Simulation summary

When ZrWSi (zirconium tungsten silicide) (Pnma, orthorhombic) is calculated with DFT-PBEsol, the θ_D from elastic constants is 433.6 K.

We ran hybrid DFT (HSE06) on intermetallic TiV₂ (I4/mmm, tetragonal) and found that its θ_D from elastic constants is 402.7 K.

We ran DFT (r2SCAN) on Zn2Cd3HgO6 (P1) and found that its θ_D from elastic constants is 225.8 K.

We ran DFT-PBEsol on ScY₂LuO₆ (scandium yttrium lutetium oxide) (P3m1, trigonal) and found that its θ_D from elastic constants is 334.0 K.

We ran DFT-PBEsol on BaCN₂ (C2/m, monoclinic) and found that its θ_D from elastic constants is 196.9 K.

When Na₂GeSeTe (P2₁/m, monoclinic) is calculated with DFT-PBEsol, the θ_D from elastic constants is 161.7 K.

When SnSi₅C₆ (C222, orthorhombic) is calculated with PET-OMAD-S (machine-learned potential), the θ_D from elastic constants is 884.3 K.

We ran DFT-PBEsol on W₃TaN₄ (tungsten tantalum nitride) (Pm, monoclinic) and found that its θ_D from elastic constants is 323.9 K.

When α-Ti is calculated with DFT (r2SCAN), the θ_D from elastic constants is 435.3 K. Experiment gives Ti (P63/mmc) a Debye temperature of 425 K (hcp, calorimetric, low-temperature limit, critically evaluated).

When Pb₃CdSe₃Te (R3m, rhombohedral) is calculated with DFT-PBEsol, the θ_D from elastic constants is 123.6 K.

When InGa₄As₅ (indium gallium arsenide) (Imm2, orthorhombic) is calculated with DFT-PBEsol, the θ_D from elastic constants is 309.0 K.

When Ca₆Se₅ (calcium selenide) (C2/m, monoclinic) is calculated with MACE-MPA-0+D3(BJ) (machine-learned potential), the θ_D from elastic constants is 317.3 K.

We ran PET-MAD-S 1.6 (machine-learned potential) on GaIn₂AsSb₂ (Imm2, orthorhombic) and found that its θ_D from elastic constants is 223.1 K.

We ran MACE-MPA-0 (machine-learned potential) on NbAlCaSrO₆ (F4̄3m, cubic) and found that its θ_D from elastic constants is 621.3 K.

We ran CAM-B3LYP on Ba2CuAuO4 (C2/m) and found that its θ_D from elastic constants is 262.1 K.

We ran hybrid DFT (HSE06) on Sr₂CaWO₆ (strontium calcium tungsten oxide) (C2/m, monoclinic) and found that its θ_D from elastic constants is 427.4 K.

When intermetallic Ti₂Nb₄NiRu₅ (I4/mmm, tetragonal) is calculated with PET-OMat-S (machine-learned potential), the θ_D from elastic constants is 340.2 K.

When Al₂GaB₂N₅ (Imm2, orthorhombic) is calculated with PET-OMat-S (machine-learned potential), the θ_D from elastic constants is 975.7 K.

We ran SevenNet-l3i5 (machine-learned potential) on Ag₂RbKCs₂P₂ (Pm, monoclinic) and found that its θ_D from elastic constants is 124.4 K.

When MgBe₂ZnS₄ (magnesium beryllium zinc sulfide) (P4̄2m, tetragonal) is calculated with PBEsol+U, the θ_D from elastic constants is 468.0 K.

When intermetallic BaHfBi₂ (R3̄m, rhombohedral) is calculated with rev-vdW-DF2, the θ_D from elastic constants is 169.1 K.

When AlGa₄P₄As (Imm2, orthorhombic) is calculated with GFN1-xTB (tight binding), the θ_D from elastic constants is 369.8 K.

When GaTaO4 (F-43m) is calculated with DFT-PBEsol, the θ_D from elastic constants is 262.2 K.

We ran PET-MAD-S 1.6+D3(BJ) (machine-learned potential) on SnZnPAs (I2₁2₁2₁, orthorhombic) and found that its θ_D from elastic constants is 307.0 K.

When Ag₂ZnCl₄ (silver zinc chloride) (I4̄2m, tetragonal) is calculated with DFT-PBEsol, the θ_D from elastic constants is 104.5 K.

We ran BLYP+D3(BJ)-ATM on ZnLi₂SiTe₄ (I4̄2m, tetragonal) and found that its θ_D from elastic constants is 191.8 K.

We ran DFT-PBEsol on CdMg3STe3 (R3m) and found that its θ_D from elastic constants is 193.6 K.

When Ba2AuO3 (Immm) is calculated with hybrid DFT (HSE06), the θ_D from elastic constants is 275.9 K.

We ran DFT (r2SCAN) on Li₂GeS₃ (Cc, monoclinic) and found that its θ_D from elastic constants is 321.4 K.

When intermetallic Ti₄Mo₃Ir (Pmmm, orthorhombic) is calculated with DFT-PBEsol, the θ_D from elastic constants is 326.3 K.

We ran DFT-PBEsol on Li₂CsSbBr₆ (R3̄, rhombohedral) and found that its θ_D from elastic constants is 135.5 K.

When Bi2S2Se (Immm) is calculated with DFT (LDA), the θ_D from elastic constants is 160.4 K.